Simulation summary

We ran HSE on Al5 As2 N3 (space group #5) (remark: doubtful: it includes the strain energy of another functional's geometry) and found that its formation energy is -0.9 eV atom⁻¹.

When Cu1 V7 (space group #139) is calculated with PET-OMAD-S (machine-learned potential), the formation energy is 0.1 eV atom⁻¹.

We ran HSE on Nb1 O8 Si3 (space group #65) (remark: doubtful: it includes the strain energy of another functional's geometry) and found that its formation energy is -1.9 eV atom⁻¹.

We ran HSE on HfSe (space group P63/mmc) (remark: doubtful: it includes the strain energy of another functional's geometry) and found that its formation energy is -1.2 eV atom⁻¹.

When Ta3Nb2CrC6 (space group P3m1) is calculated with r²SCAN, the formation energy is -0.6 eV atom⁻¹.

We ran GGA-PBEsol on S1 Se5 Sn2 Zn4 (space group #8) and found that its formation energy is -0.5 eV atom⁻¹.

When La1 O6 V2 (space group #12) is calculated with GGA-PBEsol, the formation energy is -2.7 eV atom⁻¹.

We ran PET-OMat-S (machine-learned potential) on In7 N1 Sb6 (space group #160) and found that its formation energy is 0.1 eV atom⁻¹.

When Au1 Cu2 Ge1 Te4 (space group #39) is calculated with r²SCAN, the formation energy is -0.1 eV atom⁻¹.

We ran HSE on Ca2 Lu1 O6 Ru1 (space group #12) and found that its formation energy is -2.6 eV atom⁻¹.

When Al3 Cu2 Rh1 (space group #164) is calculated with GGA-PBEsol, the formation energy is -0.5 eV atom⁻¹.

We ran LDA on Hf2TaTe6 (space group C2/m) (remark: doubtful: it includes the strain energy of another functional's geometry) and found that its formation energy is -0.6 eV atom⁻¹.

When Cd1 Hg1 S4 Zn2 (space group #40) is calculated with r²SCAN, the formation energy is -0.7 eV atom⁻¹.

When LiAgHgSiS4 (space group Pc) is calculated with r²SCAN (remark: doubtful: it includes the strain energy of another functional's geometry), the formation energy is -0.7 eV atom⁻¹.

We ran GGA-PBEsol on Zr3TaC2 (space group C2/m) and found that its formation energy is -0.6 eV atom⁻¹.

When Al3B3N5Sb (space group Cm) is calculated with PET-MAD-S 1.6 (machine-learned potential) (remark: doubtful: it includes the strain energy of another functional's geometry), the formation energy is -0.6 eV atom⁻¹.